Computed values

Within transition-state theory on ωB97M-V//r2SCAN+rVV10, the reaction Cr(CO)6 → Cr(CO)5* + CO (neutral ligand's displacement) on β-Si3N4(0001) surface with 6.0 NH2/nm² and 6.0 NH/nm² (1.50 nm² cell) (remark: not checked against measurements) is found to have a log10 of the rate constant in s⁻¹ from the adsorbed state at 300 °C of -0.1 and a log10 of the rate constant in s⁻¹ from the adsorbed state at 400 °C of 1.8. The reaction O-Mn(iPr-amd)* + H2O + H2O → O-Mn(OH)* + HiPr-amd + H2O (co-reactant's ligand exchange; following O-H* + Mn(iPr-amd)2 → O-Mn(iPr-amd)* + HiPr-amd; the grafted Mn is bonded to one O and one OH of the surface; iPr-amd = N,N'-diisopropylacetamidinato) on α-cristobalite SiO2(101) with 4.9 single silanols per nm² (1.63 nm² cell) was studied in transition-state theory on r2SCAN+rVV10 (remark: this method missed its lab check on barriers; a barrierless path may exist; a lower path may exist; the products lie above the transition state), where its log10 of the rate constant in s⁻¹ from the adsorbed state at 100 °C equals 6.6, its log10 of the rate constant in s⁻¹ from the adsorbed state at 200 °C equals 7.6, its log10 of the rate constant in s⁻¹ from the adsorbed state at 300 °C equals 8.3 and its log10 of the rate constant in s⁻¹ from the adsorbed state at 400 °C equals 8.8.